Simulation summary

compound & space group & system & theory & remark & result \\
\hline
trigonal Co$_{2}$Pd$_{3}$Ni & P3m1, No. 156 & (11$\bar{2}$0) surface, 5.3 Å thick film & HSE06 & - & calculated band gap 0.00 eV \\
triclinic Ga$_{9}$Al$_{6}$P$_{3}$As$_{10}$Te$_{2}$ & P1, No. 1 & dopants close together & HSE06 & - & calculated largest spacing between adjacent energy levels near the Fermi level 1.681 eV \\
Lu2TaNbO8 & C2 & - & PBEsol & - & formation energy from the elements -3.28 eV atom⁻¹ \\
orthorhombic EuH$_{2}$ & Pnma, No. 62 & (001) surface, 10.4 Å thick film & BEEF-vdW & - & net magnetization 2.33 Bohr magnetons per atom \\
tetragonal Ce$_{4}$Cu$_{4}$O$_{4}$TeS$_{3}$ & I4mm, No. 107 & - & PBEsol & - & highest spin moment of any atom 0.877 μB; alloy formation enthalpy from the P4/nmm parent compounds CeCuOTe and CeCuOS 15.23 meV per atom \\
tetragonal ScVPd$_{14}$ & P4/mmm, No. 123 & neutral $\mathrm{Sc_{Pd}}$ center (site 3 of 5), supercell of 32 atoms & r2SCAN+rVV10 & - & mean density of states in a window of roughly ±0.4 eV centred on E$_{F}$ 0.931 states/eV per atom; spin polarisation near the Fermi level 15.39 %; total magnetic moment per cell 3.416 μB; highest spin moment of any atom 1.751 μB \\
rhombohedral Sn$_{3}$BiTe$_{4}$ & R$\bar{3}$m, No. 166 & (10$\bar{1}$0) surface, 6.6 Å thick film & LDA & doubtful: it includes the strain energy of another functional's geometry & surface energy 0.41 J/m^2 \\
orthorhombic LaScAl$_{4}$ & Pmma, No. 51 & $\mathrm{Si_{Al}}$ center (site 1 of 3), sublattice concentration 1/16 & LDA & - & mean density of states in a window of roughly ±0.4 eV centred on E$_{F}$ 0.533 states/eV per atom \\
Mo4Ru5Rh3Co4 & Fmm2 & - & HSE06 & - & mean density of states in a window of roughly ±0.4 eV centred on E$_{F}$ 0.463 states/eV per atom; alloy formation enthalpy from the Pmm2 parent compounds MoRu$_{2}$Co and MoRh$_{2}$Co 58.53 meV per atom \\
trigonal PbSn$_{2}$Se$_{2}$Te & P3m1, No. 156 & - & HISS+SOC & - & calculated band gap 0.39 eV \\
orthorhombic V$_{3}$SiC & Cmcm, No. 63 & (110) surface, 5.8 Å thick film & r2SCAN+rVV10 & - & surface energy 3.29 J/m^2 \\
Nb2MoGa2 & P4/mbm & (101) surface, 7.8 Å film & r2SCAN & - & work function 4.03 eV \\